First-principles data

With r2SCAN+SOC, we obtain for hole carriers in In2CaSr2As4 (C2/m, #12) (remark: The undoped crystal's own electrons and holes change the coefficient by 10 μV/K or more up to 10¹⁸ per cm³ at 600 K and up to 10¹⁹ at 900 K, and the second set's often at heavier doping and lower temperature too. Those values, of which some even have their sign reversed, hang on the gap, and on giving electrons and holes the same relaxation time. r2SCAN usually makes a gap too narrow. HSE06 gives these bands a gap of 0.73 eV) a highest power factor over relaxation time (with a coefficient of at least 100 microvolt per K, 600 K) of 20 ×10¹⁰ W/(m K² s). Calculations on electrons in Ba2ZnGe2O7 (P-421m) with HSE06+SOC yield a highest power factor over relaxation time (300 K) of 2.6 ×10¹⁰ W/(m K² s), a highest power factor over relaxation time (600 K) of 7.1 ×10¹⁰ W/(m K² s) and a highest power factor over relaxation time (900 K) of 13 ×10¹⁰ W/(m K² s).